crystal	method	remark	thermochemical onset at 0 K [eV]
the gas-phase dissociative electron attachment e⁻ + AlMe(NHMe) → AlMe + NHMe⁻	ωB97M-V//ωB97X-D3(BJ)	not checked against measurements	2.12